[PBE0-D3(BJ)//ωB97X-D3(BJ)] gas-phase ligand exchange Ru(CH3)Cp(CO)2 + Al(CH3)3 → Ru(CH3)2(CO)2 + Al(CH3)2Cp (remark: not checked against measurements): ΔH of reaction at 298 K = 197.2 kJ mol⁻¹
[HSE06 on r2SCAN geometries] non-crystalline Ga-Zn oxide of metal composition Ga:Zn = 2:1, Ga atom (bonded to 5 O; 3.97 Å from the defect) at an O vacancy (charge +2; the missing O was bonded to 2 Ga and 1 Zn; nearest metals Zn at 2.2 Å, Ga at 2.9 Å, Ga at 3.4 Å, Ga at 3.4 Å and Zn at 3.4 Å) (remark: such values missed their lab check; a learned potential made the glass; includes a lasting rearrangement of the glass): NQCC C_Q for Ga-71 = 18.3 MHz
[PBE0-D3(BJ)/SMD//B3LYP-D4] wet-etch step in which aqueous OH⁻ breaks the Si-H bond of the silicon model cluster Si(SiH3)3-H, 6 additional explicit water molecules, 1 M etchant, associative mechanism (remark: this method missed its lab check; the change with temperature is unreliable): log10 of the reaction rate per bond in 1/s from the Eyring equation at 80 °C with 1 M etchant = 0.0
[r2SCAN+rVV10] bare monoclinic HfO2 (-111) slab, band of the Hf-O stretch of O bonded to Hf and Mo (mixed with the Mo-O stretch of O bonded to three Hf and Mo; Hf-O stretch of O bonded to two Hf and Mo; one mode per cell) at the reacting site after the step MoO2Cl2 → MoO2Cl* + Cl*, 1.3 nm² surface cell (remark: the product may have lower forms): mean length of the bonds involved in the stretch = 2.285 Å, interatomic force constant along the bond axis, from the Cartesian Hessian = 0.4 eV/Å², share of the assigned vibration in the band = 25 %
[r2SCAN-D4//ωB97X-D3(BJ)] gas-phase ion-pair formation e⁻ + GaCl2(hfac) → GaCl2⁺ + hfac⁻ + e⁻, hfac: hexafluoroacetylacetonato (remark: not checked against measurements): reaction threshold energy from thermochemistry at 0 K = 8.58 eV
[DD-r2SCAN] tetragonal SrTiO3, Mo_Ti center, μ_tot(q = 0) = 2 μB, μ_tot(q = -1) = 3 μB (remark: depends on the cell's size; may include a distortion of the host itself): (0/-) CTL above the VBM = 3.08 eV, (0/-) CTL below the CBM = 0.67 eV
[optB86b-vdW on r2SCAN geometries] NbC (Fm-3m), Na migration by the vacancy mechanism, on Nb's site, paired with a vacancy of Nb, rich limits set by the pure elements or spontaneous vacancies, ignoring other compounds (remark: the same calculation in r2SCAN missed its lab check; an upper bound; diffusion in real samples may be far faster): activation energy of diffusion with equilibrium vacancies, Nb-rich = 8.12 eV, activation energy of diffusion with equilibrium vacancies, C-rich = 7.99 eV
[harmonic transition-state theory on r2SCAN+rVV10//rev-vdW-DF2] reaction Rh(MeCp)(chd)* → Rh(cyclo[C(CH2)CHCHCHCH])(chd)* + H* on Rh(100), chd: 1,3-cyclohexadiene (remark: the same calculation in rev-vdW-DF2 missed its lab check on barriers): log10 of the reaction probability per incident gas molecule at 300 °C = 0.0
[r2SCAN meta-GGA] Al2O3 (R-3c), cleavage through a sheet of interstitial H in the (01-12) plane, corundum-type structure, 2.05 H per nm² or 1 per 2 primitive cells of the plane, neutral cell, cut between atomic planes 1.35 Å apart, with O outermost on both sides (remark: not checked against measurements): change in rigid work of separation per H atom relative to the pure crystal = -1.23 eV, peak tensile stress in unrelaxed cleavage = 40.0 GPa, relative change in cohesive strength (peak traction) vs. the pure crystal = -7.2 %
[r2SCAN with HSE06 band edges] rhombohedral BaTiO3 (R3m), Pd on Ba's site (remark: less sure for a partly filled d or f shell; the host's gap is unsure): (0/-) CTL above the VBM = 2.70 eV, (0/-) CTL below the CBM = 1.25 eV, (-/2-) CTL above the VBM = 3.18 eV, (-/2-) CTL below the CBM = 0.78 eV
[ωB97M-V//r2SCAN+rVV10] clean AlN(000-1) with a 2×2 Al-adatom reconstruction, neutral Sc atom on Al's site, 1.00 nm² supercell (remark: r2SCAN+rVV10 missed its lab check): L6-to-adatom-site segregation energy, negative if favourable = -1.84 eV, segregation energy from the sixth atomic layer to the second atomic layer, negative if favourable = -1.50 eV, E(layer 4) − E(layer 6) = -0.01 eV
[G0W0@r2SCAN + r2SCAN relaxation energies] alpha-BeO, Se_O center (remark: an unsure finite-size correction; a charge may not be stable; the host's gap may be too narrow; not converged with the cell's size; not checked against measurements): (4+/3+) CTL above the VBM = 1.53 eV, (3+/2+) CTL above the VBM = 1.45 eV